Within r2SCAN+rVV10, the etch step (*O)SiF3 + H2O(g) → *OH + SiF3(OH)(g) (H2O breaking the last Si-O back bond; once the site has reacted with 1 HF) on F-terminated α-quartz SiO₂(0001) (9.7 F/nm²) (in-plane cell area of 1.44 nm²) is found to have a transition-state shift in the cell's outward dipole moment, referenced to the surface before the step of -0.14 e Å and a Δμ per cell along the outward normal (final minus initial surface, any gaseous product removed) of 0.01 e Å.